Compound & Symmetry & Case & Theory & Remark & Result \\
\hline
clean (001) surface of monoclinic ZrO2 & - & ordered monolayer of the sulfonic acid C4H10O3S (R-SO3H → RSO3* + H*, R = butyl, H* on a surface anion) & BEEF-vdW on rev-vdW-DF2 geometries & not checked against measurements; the surface may rebuild to a lower form; a small difference, which magnifies errors; at one density or more, includes a rearrangement of the surface & differential reaction energy per molecule from 2.48 to 3.73 molecules/nm² (negative = favorable) -2.0 eV \\
the aqueous equilibrium [CrO2(OH)2] + C2H5NO2 ⇌ [CrO3(C2H5NO2)] + H2O & - & ligand, in any protonation state: glycinate & r2SCAN-D4/SMD//B3LYP-D4 with no outer waters & not checked against measurements, and ωB97M-V/SMD's mean absolute error on binding constants is 9.3 log units & log K_eq at 25 °C 2.9 \\
an extra Sb atom in amorphous Ta50N32O18 & - & relaxed from the largest voids, mean over sites & DFT-r2SCAN & this method missed its lab check; a learned potential made the glass; the glass settled further at some sites; single hops understate the barrier to diffusion & minimum single-hop barrier 2.24 eV; dissolution energy at the saddle point of the lowest-barrier hop, relative to bulk Sb 3.37 eV \\
N2H4 adsorbed on the (10-15) face of ruthenium already covered with 1.8 cyclopentadienyl ligands per square nanometer & - & surface cell area 1.69 nm² & r2SCAN+rVV10//rev-vdW-DF2 & the same calculation in rev-vdW-DF2 missed its lab check on clean surfaces; the clean surface's cell may differ in width & change in adsorbate binding energy from the clean surface (positive = weakened, negative = strengthened) 0.32 eV \\
gas-phase dissociative electron attachment e⁻ + Co(CO)(NO)(thf) → Co(NO)(thf)⁻ (as loosely held pieces) + CO & - & thf: tetrahydrofuran & PBE0-D3(BJ)//ωB97X-D3(BJ) & not checked against measurements & thermochemical onset at 0 K 1.31 eV \\
cubic Y2O3 & - & V_O-mediated N_O diffusion, path: the lowest for long-range travel, charge -1 & DFT-r2SCAN & a rival form or path lies close; not checked against measurements & activation volume for migration (positive when the barrier increases with pressure) 1.4 Å3; minimum ∂E_m/∂ε_biax over orientations, (001) plane, tensile strain positive -45 meV/%; strain derivative of the migration barrier for biaxial strain in the (001) plane (tensile positive), maximum over orientations 35 meV/%; lowest (signed) strain coefficient of the migration energy among orientations, under uniaxial tension along [110] -46 meV/%; max. dE_m/dε over orientations (uniaxial stress ∥ [110], tensile ε > 0) 30 meV/% \\
amorphous oxide of In and Zn in the atomic ratio 2:1 & - & O atom (neighbours Zn at 1.98 Å (which has 4 O), In at 2.15 Å (5 O), In at 2.21 Å (6 O), In at 2.22 Å (5 O)), defect-free quenched configuration #8, spectral broadening 1 eV, measured ZnO peak used as the energy calibration standard & LAK with a full core hole on r2SCAN geometries & not checked against measurements; a learned potential made the glass & oxygen K-edge photoabsorption cross section at peak 1 of 3 1.00 Mb; cross section at the 2nd of 3 maxima in the O K-edge NEXAFS 0.87 Mb; absolute height of the 3rd of 3 oxygen K-edge absorption peaks 0.45 Mb \\
amorphous oxide of Ga and Zn in the atomic ratio 1:1 & - & Ga atom (bonded to 4 O at 1.79 to 1.88 Å), non-defective cell, melt-quench realization 6 & HSE06 on r2SCAN geometries & such values missed their lab check; a learned potential made the glass & NQCC C_Q for Ga-71 -20.6 MHz \\
monoclinic HfO2 & #14 & defect pair of calcium replacing hafnium and tungsten replacing hafnium, charge +1, spin 1/2, about C1 symmetry, nucleus: Ca with 7 O at 2.22 to 2.43 Å, part of the defect, 2.27 Å from the atom with the most spin & DD-PBE0 on HSE06 geometries & this charge is never the stable one; the isotropic part lacks core polarization & isotropic hyperfine coupling constant a_iso of ⁴³Ca 0.61 MHz; anisotropic ⁴³Ca hyperfine constant b (A∥ = a + 2b) -0.56 MHz \\
interstitial H near the interface of amorphous Al2O3 on ZnO(11-20) & - & 0.8 Å into ZnO off interface 1, relaxed to 1 O bond(s) at charge +1 and to 2 Zn bond(s) at charge -1 & HISS & one site in one model; shallow levels aren't counted; its depth differs with its charge & charge state stable throughout the band gap of ZnO 1 e \\
gas-phase abstraction Ni(dmap)2 + OH → Ni(CH3N(CH2)CH2CH(CH3)O)(dmap) + H2O & - & dmap: 1-dimethylamino-2-propoxide & transition-state theory with Eckart tunneling on PBE0-D3(BJ)//ωB97X-D3(BJ) (ωB97X-V for some structures) & not checked against measurements; overstated, as the saddle lies below the reactants & log10 rate constant (cm3 molecule-1 s-1, 100 °C, high-P limit) -9.3; log10 rate constant (cm3 molecule-1 s-1, 200 °C, high-P limit) -9.2; log10 rate constant (cm3 molecule-1 s-1, 300 °C, high-P limit) -9.2; log10 rate constant (cm3 molecule-1 s-1, 400 °C, high-P limit) -9.3 \\
InP (F-43m) with Sn on 6.25% of the P sites (1.2×10²¹ cm⁻³) & - & periodic array of neutral dopants, at the undoped r2SCAN+rVV10 lattice, no spin-orbit coupling & LAK on r2SCAN geometries & not checked against measurements; its carriers are neither clearly free nor bound; the valence band edge is ill-defined & doping shift ΔE_v of the lowest-energy component of the split VB edge -0.449 eV; spectral weight (SW) of the lowest of the levels split from the top of the valence band 34 %; energy shift upon doping of the second-lowest component of the split valence band maximum 0.487 eV; spectral weight of the second-lowest VBM-derived level 63 % \\
loss of one Cl atom from adsorbed IrCl(CO)3 to the Ir(111) surface, leaving Ir(CO)3* and Cl*, at an oxygen precoverage of 7.8 atoms per nm² & - & surface cell area 1.03 nm² & harmonic transition-state theory on rev-vdW-DF2 & this method missed its lab check on clean surfaces' barriers; may be too fast, as any rise to the separated fragments isn't counted & log10 k_fwd (s⁻¹) at 200 °C 4.3; log10 k_fwd (s⁻¹) at 300 °C 5.7; log10 k_fwd (s⁻¹) at 400 °C 6.7; log10(reaction probability per collision from the gas) at 300 °C, site blocking by the layer ignored 0.0 \\
GaAs & F-43m & Ga vacancy at the As core of the Lomer edge dislocation, Burgers vector 1/2⟨110⟩, line along ⟨110⟩, glide plane (001), core structure: 5/7 ring, one defect per 16.0 Å of line & HSE06 on r2SCAN geometries & the same calculation in r2SCAN missed its lab check in Si; includes the potential of a charged line, which depends on the cell; the crystal between the cell's cores is strongly sheared & dislocation binding energy for a Fermi level 0.28 eV above the valence band maximum, positive if attractive 1.66 eV; dislocation binding energy for a Fermi level 0.69 eV above the valence band maximum, positive if attractive 2.02 eV \\
amorphous oxide of In and Ga in the atomic ratio 1:5 & - & O atom (bonded to 1 In and 2 Ga; 3.34 Å from the defect) at an O vacancy (charge +2; the missing O was bonded to 3 Ga; nearest metals Ga at 1.9 Å, Ga at 2.2 Å, Ga at 2.8 Å, Ga at 3.0 Å and Ga at 3.3 Å) & LAK on r2SCAN geometries & such values missed their lab check; a learned potential made the glass; includes a lasting rearrangement of the glass; the sign means little, as η is near 1 & ¹⁷O QCC (C_Q) -3.71 MHz \\
gaseous Ru(SiF3)F4 & - & - & ωB97X-D3(BJ) & a species has a lower, rearranged form & electric dipole magnitude 0.63 D \\